Calculations on the Σ73 (11 -3 4)[11-2] symmetric tilt grain boundary in bcc Ta with LAK + Landauer transport (remark: the same calculation in r2SCAN missed its lab check; may include another fault beside the boundary; a lower structure may exist; may depend on the cell's size) yield an ASR (area-specific resistance) of 1.06 fΩ m², a mean probability of electron backscattering at the interface of 63.8 % and an area-normalised Landauer conductance, G/A of 0.6021 ×10¹⁵ S/m².